Calculated properties

We ran RPBE on Σ3 (112)[1-10] symmetric tilt grain boundary of CsCl-structured RuAl with substitutional Mn on Ru sites (1.15 solute atoms per nm²) (remark: not checked against measurements) and found that its segregation energy from the same sort of site in bulk RuAl (negative if bound) at the most stable site is -0.27 eV.